Crystal	Symmetry	System	Theory	Remark	log10 of the equilibrium concentration of dissolved P in atoms per host atom at 100 °C	log10 of the equilibrium concentration of dissolved P in atoms per host atom at 400 °C	log10 of the equilibrium concentration of dissolved P in atoms per host atom at 800 °C
Ta2N	P-31m	interstitial P, P takes a site of N and pushes that atom out, under 1 bar each of PH3 and H2, if no compound forms	RPBE on rescaled r2SCAN geometries	not checked against measurements; the lowest interstitial has a host atom off its site, which may take a high barrier to reach; in the undisturbed crystal it would dissolve less, bind to vacancies more strongly and perhaps move faster	-32.4	-17.8	-10.9
NbAl$_{3}$	I4/mmm, #139	point defect P$_{\mathrm{i}}$, in equilibrium with P2 at 1 bar, compound phases excluded	PBEsol on rescaled r2SCAN geometries	not checked against measurements	-41.8	-25.2	-17.4